LDA on r2SCAN+rVV10 geometries predicts that a shorted capacitor of wurtzite AlN (0001) between Ru(0001) electrodes (8 cation planes thick, hcp Ru strained to fit the film, abrupt single-domain model, with 1/3 H added for each outermost cation at its top interface, polarized toward the top interface) (remark: the same calculation in HSE06 missed its lab check) has an electron Schottky barrier height with polarization pointing away from the interface of 2.59 eV, a conduction-band offset from the electrode Fermi level (P toward the interface) of 2.70 eV, an EF − EV at the interface that the polarisation points away from of 1.74 eV and a Schottky barrier for holes ΦBp (P toward the contact) of 1.62 eV. transition-state theory on rev-vdW-DF2//r2SCAN+rVV10 predicts that the ligand transfer F* + GaCl3 → Cl* + GaFCl2, which hands Cl to a top Hf atom (originally bonded to 5 F and 1 O) on F-covered amorphous HfO2 (6.7 F atoms/nm²) (surface area of 1.19 nm² per cell) (remark: r2SCAN+rVV10 missed its lab check on barriers; a higher saddle may lie on the way; a lower path may exist; one patch of a glass that a learned potential made; the barrier may be largely the molecule's release from another site; the products lie above the transition state; the surface is metastable, as it has a lower form) has a log10 r (r in s⁻¹ per free site) from the gas phase at 1 Torr, 250 °C of 3.5, a log10 r (r in s⁻¹ per free site) from the gas phase at 1 Torr, 350 °C of 2.9, a log10 of the rate constant (s⁻¹) from the adsorbed state at 150 °C of 3.2, a log10 of the rate constant (s⁻¹) from the adsorbed state at 250 °C of 4.9 and a log10 of the rate constant (s⁻¹) from the adsorbed state at 350 °C of 6.0. r2SCAN+rVV10 gives a shorted capacitor of polar (Pca21) Hf0.5Zr0.5O2 (001) between W(110) electrodes (8 cation planes thick, ordered alloy, bcc W strained to fit the film, abrupt single-domain model, polarization counted from cubic fluorite, with Ti in place of the metal of the electrode's first plane at its top interface, polarized toward the top interface) (remark: not checked against measurements; a band edge is near the Fermi level in r2SCAN+rVV10, so carriers may spill into the film) an Ez in the film (+z along the out-of-plane polarization) of -6.2 MV/cm. HSE06 gives a Ga vacancy with added 2 H near the interface of Al2O3 on As-terminated In0.5Ga0.5As(001) (in the In0.5Ga0.5As, 5.4 Å away from interface 1 with Al2O3, top (001) face, arsenic termination) (remark: one site in one model; the defect moves or rebonds away from this site; not checked against measurements) a binding energy of 2 H relative to free atoms (positive = bound), in charge state +1 before and after of 4.56 eV, a binding energy of 2 H relative to free atoms (positive = bound), in charge state 0 before and after of 5.35 eV, a binding energy relative to 2 atomic H (positive if bound), EF = 0 at the In0.5Ga0.5As VBM of 4.56 eV, a binding energy w.r.t. 2 gas-phase H atoms (positive when bound), mid-gap Fermi level of In0.5Ga0.5As of 5.02 eV and an energy gained on binding 2 isolated hydrogen atoms, Fermi level at the CBM of In0.5Ga0.5As of 5.54 eV. DD-PBE0 on HSE06 geometries gives a pair made of silicon on the aluminum site and nitrogen on the oxygen site (SiAl–NO) in α-Al2O3 (charge -1, spin 1/2, about C1 symmetry, nucleus: Al with 6 O at 1.84 to 1.97 Å, 3.34 Å from the atom with the most spin) (remark: this charge is never the stable one; the isotropic part lacks core polarization) an isotropic ²⁷Al HFCC of 19.8 MHz and a b(²⁷Al) = (A∥ − A_iso)/2 of 1.27 MHz. PBEsol ΔSCF on r2SCAN+rVV10 geometries gives a Cl atom (bonded to Ta; one of 5 alike) of intact adsorbed TaCl5 on bare GaAs(110) surface (0.74 nm⁻² coverage) (remark: not checked against measurements; less sure, as electrons probably drifted into a level that the hole pulls down) a Cl 2p3/2 core-level shift vs. the mean of the 5 Cl atoms bonded to Ta in gas-phase TaCl5 of -2.03 eV. r2SCAN ΔSCF on r2SCAN+rVV10 geometries gives a Cl atom (in Cl3Ti; bonded to Ti) of the adsorbed product of the step O-H* + TiCl4 → O-TiCl3* + HCl on monoclinic ZrO2(-111) hydroxylated to 4.5 bridged OH groups/nm² (0.75 nm⁻² coverage) (remark: its lab check passed, but had no case like this; the product may have lower forms) a Cl 2p3/2 BE (vs. E_vac of the adsorbate-free surface, one-point calibration to experiment) of 202.73 eV. r2SCAN+rVV10 predicts that the reaction Si-Si + H2 → Si-H + H-Si of one molecule with one Si-Si bond in amorphous hydrogenated silicon-rich nitride (SiN:H) with 13 atomic percent hydrogen (simulation cell Si52N56H16) (at one 2.26 Å bond picked for a low transition state, with the attacked Si bonded to 3 N and 1 Si, and the leaving Si to 3 N and 1 Si at angles of 96°, 109° and 122° to the bond, at the transition state) (remark: the glass is a bond-switching model; a higher saddle may lie on the way) has an imag. freq. (rest of host fixed) of 1320 cm-1, a d(Si_attacked–Si_leaving) of 2.76 Å, a distance between the attacked Si and the attacking H of the molecule of 1.49 Å, a distance between the attacking H of the molecule and the transferred H of 3.04 Å and a leaving Si–transferred H separation of 1.93 Å. RPBE//r2SCAN+rVV10 gives the etch step (*Si)2(*SiH)CH + F2(g) → (*Si)(*SiH)CHF + *SiF (F2 breaking the C-Si back bond; C in place of the reacting Si atom) on hydrogen-passivated Si(100)-2×1 surface with one hydrogen atom on each dimer atom (simulation cell of 1.18 nm²) (remark: not checked against measurements) an energy change on forming the product from the separated reactants of -4.11 eV and a reaction energy E_rxn of product formation at the best site located, referenced to infinitely separated reactants of -4.32 eV. RPBE//rev-vdW-DF2 gives the decomposition of surface-bound MoOCl3 to surface-bound MoCl3 and O on Mo(110) with 7.1 coadsorbed CH3 per nm² (in-plane cell area 1.12 nm²) (remark: the saddle has no imaginary mode on a rigid slab; the layer rearranges into a higher form than its reference, and a lower one may exist; further bonds break past the saddle) a transition-state energy relative to the gas-phase reactant of 0.49 eV and a transition-state destabilization relative to the clean surface, both energies referenced to the gas (positive = less stable) of 3.21 eV. HSE06 on r2SCAN+rVV10 geometries predicts that vacancy-compensated Sc-doped zinc-blende Zn0.67Mg0.33O (Sc on 4.17% and vacancies on 2.08% of cation sites) (zero stress, one Zn29Mg16Sc2O48 special quasirandom structure (SQS)) (remark: this method missed its lab check) has a calculated bandgap (counting any defect levels) of 2.92 eV. HSE06 gives interstitial O near the interface of amorphous HfO2 on amorphous Al2O3 (1.5 Å into the amorphous Al2O3 from interface 1, bonded to 2 O at charge +2, bonded to 2 Al + 1 Hf at charge -2, Fermi level at the VBM of amorphous HfO2, against O2 molecules) (remark: one site in one model; not checked against measurements) a ΔHf (q = +2) of 0.17 eV, a ΔHf (q = +1) of 0.26 eV and a ΔHf (q = 0) of 0.32 eV. RPBE//rev-vdW-DF2 predicts that the Si3H8* → SiH3SiH2* + SiH3* step on Si-terminated NbSi2(10-12) already holding 7.8 CH3* per nm² (in-plane cell area 1.53 nm²) (remark: not checked against measurements; the surface itself rearranges; it may split as it lands; the layer rearranges into a higher form than its reference, and a lower one may exist; may include a further rebuilding of the surface) has a reaction energy for separately adsorbed reactants and products of 0.69 eV. HSE06 (partly with r2SCAN force constants) + T-matrix predicts that a sodium interstitial (Na_i) in periclase (MgO) (in the q = +1 charge state) (remark: not checked against measurements; the defect's scattering is probably a little low; a charged defect's resonance can depend on the cell's size) has a lowest resonance frequency in phonon scattering from the phase shifts, including broad resonances of 1.8 THz. rev-vdW-DF2 gives SiH2CH3 adsorbed on the Ni/Si-terminated (111) surface of NiSi precovered with 1.9 Me-amd per nm² (1.54 nm² cell, Me-amd: N,N'-dimethylacetamidinate) (remark: the layer rearranges into a higher form than its reference, and a lower one may exist; the search may have missed a lower arrangement of the layer) a net charge of the adsorbed species by Bader analysis of -0.08 e, a ΔWF on adsorption of -0.36 eV and a highest harmonic vibrational frequency of the adsorbate of 3002 cm-1. rev-vdW-DF2//r2SCAN+rVV10 gives the reaction O-H* + O-Pd(hfac)* → (O)2Pd* + Hhfac (later ligand exchange; following O-H* + Pd(hfac)2 → O-Pd(hfac)* + Hhfac; the grafted Pd is bonded to one O and one OH of the surface) on non-crystalline SiO2 bearing 4.1 surface OH groups per nm² (in-plane supercell area of 1.45 nm²) (remark: r2SCAN+rVV10 missed its lab check on barriers; may be largely strain; one patch of a glass that a learned potential made; the path ends above the lowest product, and the step's own rise may be far lower) an overall ΔE‡ including the desorption step (greatest rise from any state to any that follows it) of 3.27 eV.